Simulation summary

When Sn on Ga's site near the interface of amorphous Al2O3 on amorphous InGa3Zn2O8 (0.7 Å into the amorphous InGa3Zn2O8 from interface 1, at a site bonded to 4 O) is calculated with DFT-HSE06 (remark: one site in one model; the glass itself may hold the carrier; includes a wider rearrangement of the stack; not converged with the cell's size; this method missed its lab check), the transition level above valence band of amorphous InGa3Zn2O8 (+1/-1) is 2.81 eV, the transition level below conduction band of amorphous InGa3Zn2O8 (+1/-1) is 0.05 eV, the transition level above valence band of amorphous Al2O3 (+1/-1) is 2.55 eV and the transition level below conduction band of amorphous Al2O3 (+1/-1) is 2.88 eV.